{"formula": "triclinic Cd(H2PO3)2·H2O", "sg": "P-1, No. 2", "xc": "HSE06", "calculated monolayer bandgap Eg [eV]": 6.52}
{"formula": "CdS2O6F2", "sg": "P-3", "xc": "HSE06", "calculated monolayer bandgap Eg [eV]": 6.72}